Calculated properties

With r2SCAN, we obtain for orthorhombic Mo₂CSi [Pmm2] a density of states within about 0.2 eV of the Fermi level of 0.478 states/eV per atom, a mean Fermi velocity of 4.014 10⁵ m/s, a Drude plasma energy (mean over directions) of 4.359 eV and a resistivity times mean free path, ρλ (mean over directions) of 12.47 10⁻¹⁶ Ω m².
With LAK, we obtain for Hf3NbC4 [Pm-3m] a density of states within about 0.2 eV of the Fermi level of 0.173 states/eV per atom.
With AM05, we obtain for SrMgInZn [R3m] a density of states within about 0.2 eV of the Fermi level of 0.562 states/eV per atom and a mean Fermi velocity of 5.117 10⁵ m/s.
Calculations on orthorhombic Ti₃RuCN [Imm2] with r2SCAN yield a density of states within about 0.2 eV of the Fermi level of 0.670 states/eV per atom, a Drude plasma energy (mean over directions) of 2.860 eV and a resistivity times mean free path, ρλ (mean over directions) of 14.03 10⁻¹⁶ Ω m².
With r2SCAN, we obtain for TaNbMo8 [Cmmm] (-1% biaxial strain in the (001) plane) a density of states within about 0.2 eV of the Fermi level of 0.439 states/eV per atom, an energy relative to the unstrained cell of 4.164 meV/atom and a mean in-plane stress, positive in tension of -4.205 GPa.
Calculations on cubic Zr₃MnO [Pm3̄m] ([110] axis strained uniaxially by -2%) with PBEsol yield a density of states within about 0.2 eV of the Fermi level of 0.854 states/eV per atom, a spin polarisation near the Fermi level of -16.97 %, a largest spin moment on one atom of 3.365 μB, an energy relative to the unstrained cell of 3.315 meV/atom and a uniaxial stress, positive in tension of -3.021 GPa.
Calculations on trigonal Ni₂Cu₃ [P3̄m1] with LDA yield a density of states within about 0.2 eV of the Fermi level of 1.210 states/eV per atom.
Calculations on orthorhombic NbPt₂Cu [Pmmm] with r2SCAN yield a density of states within about 0.2 eV of the Fermi level of 0.495 states/eV per atom and a mean Fermi velocity of 5.772 10⁵ m/s.